optB88-vdW//rev-vdW-DF2 run on elementary step *PO → *O + *P on the Al/Rh-terminated (110) surface of RhAl (remark: not checked against measurements) finished: reaction energy with each species adsorbed separately = -0.07 eV
RPBE//rev-vdW-DF2 run on reaction Mo(EtCp)2* → Mo(EtCp)* + (EtCp)* on Mo(110) (remark: this method puts whole depositions too far uphill) finished: reaction energy with each species adsorbed separately = 0.15 eV
ωB97M-V//r2SCAN+rVV10 run on Si(100)-(2×1) with H-Si-Si-H surface dimers (one H per dimer atom), reaction Si-H* + HfCp(NMe2)3 → Si-Hf(C5H5)(NMe2)2* + HNMe2 (HfCp(NMe2)3 = (cyclopentadienyl)tris(dimethylamido)hafnium), lateral cell area: 1.18 nm² (remark: not checked against measurements) finished: ΔE, separated reactants → adsorbed products = -0.79 eV, ΔEr for non-interacting reactants going to non-interacting products = -0.28 eV, energy of desorption of the volatile product = 0.51 eV
RPBE//rev-vdW-DF2 run on the reaction SiH2OCH3* → CH3O* + SiH2* on Si-terminated TaSi2(10-12) (remark: not checked against measurements; the surface itself rearranges) finished: reaction energy with each species adsorbed separately = -0.17 eV
rev-vdW-DF2 run on surface reaction H2O(ads) + Cl(ads) → HCl(ads) + OH(ads) on the Si-terminated (011) surface of MnP-type RhSi (lattice parameters b < a < c) (remark: not checked against measurements) finished: reaction energy with each species adsorbed separately = 0.45 eV
RPBE//rev-vdW-DF2 run on the reaction Ti(NH3)Cl4* → TiCl4* + NH3* on N/Ti-terminated TiN(100) (remark: this method puts whole depositions too far uphill) finished: reaction energy with each species adsorbed separately = 0.20 eV
rev-vdW-DF2 run on the reaction SiI3OC(CH3)(CHC(CH3)(O))* → SiI2OC(CH3)(CHC(CH3)(O))* + I* on Ni/Si-terminated NiSi(111) (remark: not checked against measurements; a lower, chelated state may have been missed) finished: reaction energy with each species adsorbed separately = -1.65 eV
rev-vdW-DF2//r2SCAN+rVV10 run on a-Al2O3 with an OH site density of 7.2 sites/nm², reaction [C4H10O3P]* + Mo(cht)(CO)3 → [C4H10O3P]Mo(cht)(CO)2* + CO (Mo(cht)(CO)3 = tricarbonyl(cycloheptatriene)molybdenum) at a full inhibitor layer of butylphosphonic acid (bound by BuPO3H2 + OH* → PC4H10O3* + H2O; 5.4 per nm²), less one molecule per cell,, lateral cell area: 1.11 nm² (remark: not checked against measurements; one patch of a glass that a learned potential made; the reference layer relaxed to a lower form; the slab has a lower form) finished: ΔE, separated reactants → adsorbed products = 1.55 eV
r2SCAN+rVV10//rev-vdW-DF2 run on elementary step BF3* + * → BF2* + F* on Ru(0001) (remark: not checked against measurements) finished: reaction energy with each species adsorbed separately = 0.38 eV
r2SCAN+rVV10//rev-vdW-DF2 run on decomposition of chemisorbed or physisorbed CH2OH to surface-bound CHOH and H on Al/Co-terminated CoAl(110) (remark: not checked against measurements; the slab's lower magnetic state isn't used) finished: reaction energy with each species adsorbed separately = -0.28 eV
HSE06-D3(BJ)//r2SCAN+rVV10 run on a-Si3N4 with an areal density of 4.3 per nm² for NH2 and 4.3 per nm² for NH, reaction C3H7Cl2Si* + H2O → C3H8Cl2OSi + H* at a full inhibitor layer of trichloro(propyl)silane (bound by Si(nPr)Cl3 + H* → SiC3H7Cl2* + HCl; 2.6 per nm²), lateral cell area: 1.16 nm² (remark: r2SCAN+rVV10 missed its lab check on layers' densities and losses; its edge-sharing tetrahedra may be unusually reactive; one patch of a glass that a learned potential made; the slab has a lower form) finished: ΔE, separated reactants → adsorbed products = -0.48 eV, ΔEr for non-interacting reactants going to non-interacting products = 0.38 eV, energy of desorption of the volatile product = 0.86 eV
r2SCAN+rVV10 run on clean W(110) surface, reaction Et2S → C2H5S* + C2H5* (Et2S = diethyl sulfide), lateral cell area: 1.13 nm² (remark: not checked against measurements) finished: ΔE, separated reactants → adsorbed products = -3.75 eV